First-principles data

We ran r²SCAN on KNa2IrN2 (Pnnm) and found that its energy above hull is 14 meV/atom, its cohesive energy is 3.46 eV/atom, its density is 4.33 g/cm³ and its formation energy with spin-orbit coupling is -0.173 eV/atom.